First-principles data

When Ag2Au2SeS in Pm is calculated with PBEsol (remark: doubtful: the cell and its end members may not have kept one structure), the mixing energy relative to AgAuS and AgAuSe in the P21/m structure is 4.307 meV per atom.